Crystal, Space group, System, Method, Remark, Result
CuTa2O6, P42/mnm, -, r²SCAN, -, B0 204 GPa
Bi5Ir2O12, No. 12, -, r²SCAN, has imaginary modes; without LO-TO splitting, highest optical phonon frequency at Γ 623 cm⁻¹
weberite-type Sm3TaO7, No. 20, -, r²SCAN, -, most intense Raman peak 771 cm⁻¹; percent of the area under the Raman spectrum due to the strongest band 17; absolute Raman scattering efficiency of the strongest line 100 ×10⁻⁹ per cm per sr; sum of the scattering efficiencies of all Raman lines 610 ×10⁻⁹ per cm per sr; average electronic contribution to the dielectric constant 4.31
Tb2Au2In, No. 127, -, r²SCAN, -, SC gap with 4f magnetism ignored 0.15 meV; superconducting gap spread without 4f moments 96 %; λL (no 4f moments) 65 nm; coherence length ξ neglecting 4f moments 370 nm; phonon-enhanced Sommerfeld coefficient 13 mJ/(K² mol of formula units); N_↑(EF) + N_↓(EF) 0.69 per eV per atom
ordered BaZr0.5Ti0.5O3, No. 225, at a temperature of 600 K, r²SCAN, -, median free path of the heat carriers 2.3 nm; median phonon group velocity (heat-carrying modes) 3.3 km/s; median phonon lifetime (heat-carrying modes) 1.1 ps
InCrO4F, C2/m, -, r²SCAN, -, E_form -1.97 eV/atom
TlAcI, No. 166, -, r2SCAN+rVV10, without LO-TO splitting, highest optical phonon frequency at Γ 127 cm⁻¹
PrSbO4, No. 14, -, r²SCAN, -, specific heat capacity at constant volume cV (T = 298 K) 0.351 J g⁻¹ K⁻¹
Bi3Al5S12, Ia-3d, at 300 K, r²SCAN, -, wavenumber below which modes carry 50% of the heat in a polycrystal with 100 nm grains 65 cm⁻¹; wavenumber below which modes carry 90% of the heat in a polycrystal with 100 nm grains 297 cm⁻¹
Sr5Ag2O8, No. 139, -, r²SCAN, without LO-TO splitting, highest optical phonon frequency at Γ 556 cm⁻¹
ScNiAl2, No. 63, -, r²SCAN, -, 1D u_rms(Sc) at 298 K 0.078 Å; 1D u_rms(Ni) at 298 K 0.072 Å; 1D u_rms(Al) at 298 K 0.076 Å
Mg2MnSe3, No. 44, -, r2SCAN+rVV10, -, Mg phonon band center 250 cm⁻¹; Mn phonon band center 163 cm⁻¹; Se phonon band center 137 cm⁻¹